Computed values

Compound  Space group  Method  Average volume per atom [A^3/atom]
ScTe$_2$  No. 2  PBEsol  28.6
HfNbMo$_6$  No. 123  PET-OMat-S (machine-learned potential)  16.6